{"compound": "the reaction Co(tmeda)* → Co* + tmeda* on Co(0001)", "system": "tmeda: tetramethylethylenediamine", "method": "r2SCAN+rVV10//rev-vdW-DF2", "remark": "this method puts whole depositions too far uphill", "reaction energy (each species adsorbed separately) [eV]": 0.85}
{"compound": "dissociation of adsorbed CHOH into adsorbed HCO and H on Mo(111)", "method": "optB88-vdW//rev-vdW-DF2", "remark": "not checked against measurements", "reaction energy (each species adsorbed separately) [eV]": -0.85}
{"compound": "the reaction CHNH* → CNH* + H* on Co/Si-terminated CoSi(100)", "method": "RPBE//rev-vdW-DF2", "remark": "not checked against measurements", "reaction energy (each species adsorbed separately) [eV]": 0.18}
{"compound": "elementary step cyclo[C(CH2CH3)(SiCl2)CHCHCHCH]* → C5H4Et* + SiCl2* on the silicon-terminated NiSi2(111) surface", "method": "optB88-vdW//rev-vdW-DF2", "remark": "not checked against measurements", "reaction energy (each species adsorbed separately) [eV]": 0.08}
{"compound": "Si(100)-(2×1), with one Cl on each dimer atom", "system": "etch step (*Ge)SiCl3 → *GeCl + SiCl2(g) (SiCl2 leaving; once the site has reacted with 2 Cl2; Ge in place of two of the site's Si neighbours), 1.18 nm² cell", "method": "ωB97M-V//r2SCAN+rVV10", "remark": "not checked against measurements; includes the strain of a crowded layer", "reaction energy (to the adsorbed products, before desorption) [eV]": 1.09}
{"compound": "cyclo[CCHCH(O)CH2CH2CH]* + O* → cyclo[CCCH2CH2CH(O)CH]* + OH* on W(110)", "method": "optB88-vdW//rev-vdW-DF2", "remark": "not checked against measurements", "reaction energy (each species adsorbed separately) [eV]": 0.41}
{"compound": "hydrogenated silicon nitride glass (SiN:H, H atomic fraction 20%) represented by Si44N62H26", "system": "reaction Si-H + NH3 → Si-NH2 + H2 of one molecule with one Si-H bond, lowest located in a site search for this bond type", "method": "r2SCAN+rVV10", "remark": "this method missed its lab check on reaction energies; the glass is a bond-switching model", "reaction energy (from the free gas and the empty glass, with the by-product removed to the gas, negative if favourable) [eV]": -0.93}
{"compound": "β-Si3N4(0001) slab carrying 6.0 OH and 6.0 NH surface groups per nm²", "system": "reaction O-H* + MoCp2H2 → O-MoH2(C5H5)* + CpH (MoCp2H2 = bis(cyclopentadienyl)dihydridomolybdenum), 1.50 nm² of surface per supercell", "method": "rev-vdW-DF2//r2SCAN+rVV10", "remark": "not checked against measurements; the slab has a lower form", "reaction energy (from the separated reactants to the adsorbed products) [eV]": 0.04, "reaction energy (from the separated reactants to the separated products) [eV]": 1.11, "desorption energy of the gaseous product [eV]": 1.07}
{"compound": "amorphous-phase SrTiO3", "system": "reaction Ti-O + H2O → Ti-OH + H-O of one molecule with one Ti-O bond, Ti–O scission at a site chosen as representative, 1.83 Å bond, target Ti bound to 5 O, leaving-group O shared by 2 Ti and 2 Sr at 90°, 94° and 129° to the cleaved bond", "method": "PBE0-D3(BJ) on r2SCAN+rVV10 geometries", "remark": "the same calculation in r2SCAN+rVV10 missed its lab check on reaction energies; a learned potential made the glass; other bonds change too; the search is unsure in glasses with a metal; the attacked bond doesn't fully break", "reaction energy (from the free gas and the empty glass, negative if favourable) [eV]": -0.15}
{"compound": "the reaction Mo(CO)6* → Mo(CO)5* + CO* on Si-terminated Mo3Si(110)", "method": "optB88-vdW//rev-vdW-DF2", "remark": "this method puts whole depositions too far uphill; a bond is so stretched that an adsorbate may be little more than its pieces", "reaction energy (each species adsorbed separately) [eV]": -1.93}
{"compound": "the reaction SiCl2N(CH3)2* → N(CH3)2* + SiCl2* on Si-terminated PtSi(011) (axes b < a < c)", "method": "RPBE//rev-vdW-DF2", "remark": "not checked against measurements", "reaction energy (each species adsorbed separately) [eV]": -0.05}
{"compound": "pristine TiN(100)", "system": "reaction [C2H3O2]* + WF6 → F* + [C2H3O2]WF5* at a full inhibitor layer of acetic acid (bound by AcOH → C2H3O2* + ½ H2; 5.6 per nm²), less one molecule per cell,, 1.78 nm² of surface per supercell", "method": "r2SCAN+rVV10", "remark": "not checked against measurements; other bonds change too", "reaction energy (from the separated reactants to the adsorbed products) [eV]": -0.95}